First-principles data

Within LAK on r2SCAN geometries, a Ga atom (bonded to 4 O; 3.43 Å from the defect) at interstitial H (charge +1; as a hydroxyl; nearest metals Ga at 2.5 Å, Ga at 2.6 Å, Ga at 2.9 Å, Ga at 3.0 Å and Ga at 3.3 Å) in glassy Ga₂O₃ (remark: such values missed their lab check; a learned potential made the glass) is found to have a ⁷¹Ga quadrupolar coupling constant C_Q of -12.4 MHz.
A Ga atom (bonded to 4 O; 3.97 Å from the defect) at an O vacancy (charge 0; the missing O was bonded to 2 In and 2 Zn; nearest metals In at 1.7 Å, Zn at 1.9 Å, In at 2.1 Å, Zn at 2.1 Å and Ga at 3.4 Å) in amorphous InGaZnO4 of low density (5.24 g/cm³) was studied in LAK on r2SCAN geometries (remark: such values missed their lab check; a learned potential made the glass), where its ⁷¹Ga quadrupolar coupling constant C_Q equals 15.9 MHz.
Within HSE06 on r2SCAN geometries, a Ga atom (bonded to 4 O; 3.64 Å from the defect) at interstitial H (charge +1; as a hydroxyl; nearest metals Ga at 2.3 Å, Zn at 2.7 Å, In at 2.7 Å, Ga at 2.9 Å and In at 2.9 Å) in In-Ga-Zn oxide (amorphous, 1:3:2 metal atomic ratio) (remark: such values missed their lab check; a learned potential made the glass) is found to have a ⁷¹Ga quadrupolar coupling constant C_Q of -14.2 MHz.